compound, symmetry, functional, result, experiment
rutile WO2, "P4_2/mnm, tetragonal", DFT-PBE, density 10.63 g/cm³; mean distance to the nearest neighbour 1.981 Å; lattice constant a 4.996 Å; lattice constant c 2.701 Å; mean distance from the W site to its 6 nearest neighbours 2.032 Å, WO2 (P21/c): density 11 g/cm³
HfZrO4, I-4m2, DFT-PBEsol, density 6.602 g/cm³; mean distance to the nearest neighbour 2.057 Å; lattice constant a 3.986 Å; lattice constant c 10.56 Å; mean distance from the Zr site to its 6 nearest neighbours 2.092 Å, -